| crystal | space group | case | functional | mean nearest-neighbour (NN) distance of chromium for a coordination number of 2 [Å] |
|---|---|---|---|---|
| Y2CrFeIn | Pmmm | 1 + 1 superlattice | DFT-r2SCAN | 2.108 |